{"compound": "theta-Al₂O₃", "system": "germanium substitutional on aluminum (Ge_Al) (4-fold site), Ge doping level: 12.5%", "method": "PBE", "theoretical largest E_g near the Fermi energy [eV]": 2.173, "theoretical HOMO-LUMO gap [eV]": 0.000, "experiment": "undoped Al2O3 (θ, C2/m): band gap = 7.4 eV"}